DFT results

formula, symmetry, case, functional, result
LiPdGa2, Fm-3m, -, DFT (r2SCAN), density of states within about 0.4 eV of the Fermi energy 0.215 states/eV per atom
Bi2SbAs3, Cm, -, revTPSS, density of states within about 0.4 eV of the Fermi energy 0.199 states/eV per atom
Fe3N, P6322, "B substituting for N, 16.7% B", DFT (PBE), density of states within about 0.4 eV of the Fermi energy 0.835 states/eV per atom; DOS spin polarization near EF -38.37 %; cell spin magnetic moment 37.25 μ_B; largest atomic spin magnetic moment 2.195 μ_B
SiGe, Fm-3m, -, DFT (r2SCAN), density of states within about 0.4 eV of the Fermi energy 0.520 states/eV per atom